With DFT (r2SCAN), we obtain for Hf3ZrV8 in No. 156 a magnetization M of 0.33 μB per atom.

Calculations on Mn5Rh3 in Cmmm with DFT (r2SCAN) yield a resistivity–mean free path product along the worst axis of 25.5 ×10⁻¹⁶ Ω m² and a current spin polarisation P of 18 %.

With DFT (r2SCAN), we obtain for Cm5Nb2O12 in No. 12 a M_tot of 0.00 μB per formula unit.

With DFT (r2SCAN), we obtain for LaRhPdAu in Pmmm an imaginary part of the interband dielectric function at 3 eV of 18 and an imaginary part of the interband dielectric function at 5 eV of 9.1.

Calculations on CaMg3SiN4 in No. 88 with hybrid DFT (HSE06) yield a computed E_gap of 3.70 eV.

With DFT (r2SCAN), we obtain for ScTaRu2 in No. 123 a lightness in the CIE L*a*b* color space of 79, an a* coordinate in CIELAB color space of -1, a b* coordinate in CIELAB colour space of 1 and a chroma C* of 1.

With DFT (r2SCAN), we obtain for La2Pt3AgGe4 in No. 115 a La 5d projected DOS at the Fermi level (states/eV per La atom) of 0.60, a La 4f projected DOS at the Fermi level (states/eV per La atom) of 0.11, a Pt 5d projected DOS at the Fermi level (states/eV per Pt atom) of 0.30, an Ag 4d projected DOS at the Fermi level (states/eV per Ag atom) of 0.088, a Ge 4s projected DOS at the Fermi level (states/eV per Ge atom) of 0.074 and a Ge 4p projected DOS at the Fermi level (states/eV per Ge atom) of 0.37.

With hybrid DFT (HSE06), we obtain for Tl3U3TcS8 in R-3m a computed E_gap of 0.00 eV.

Calculations on K5LiGe2O7 in No. 14 with DFT (r2SCAN) yield an electric field gradient Vzz at Li of 0.16 ×10²¹ V/m², a quadrupole asymmetry parameter for lithium of 0.81, a Li NQCC (absolute value) of 0.155 MHz and a highest nuclear quadrupole resonance frequency of lithium of 0.086 MHz.

Calculations on RbIrHCl6 in Pm with r2SCAN+rVV10 yield a Néel temperature of 49 K, a mean-field critical temperature of 106 K, a TCW of -104 K, a spin-wave bandwidth of 56 meV, a highest magnon speed of 43 km/s and a min. magnon speed of 2.1 km/s.

With GW (G0W0 from r2SCAN), we obtain for InSbS in C2/m a computed min. direct gap of 2.08 eV, a quasiparticle weight at the valence band maximum of 0.77, a Z_CBM of 0.79, a computed energy gap including spin-orbit interaction of 1.59 eV and a computed smallest same-k valence-to-conduction gap with SOC of 1.95 eV.

With DFT (r2SCAN), we obtain for Y2Pt3AgSi4 in No. 115 a DOS at EF with SOC of 0.36 per eV per atom.